Computed values

SrLa2 (space group P-3m1) was studied in vdW-DF-C09, where its θ_D from elastic constants equals 139.4 K. The (10-10) surface of Cu2Si (space group #189) (slab thickness = 4.0 Å) was studied in HSE06 hybrid DFT (remark: doubtful: it includes the strain energy of another functional's geometry), where its surface energy equals 1.14 J m-2.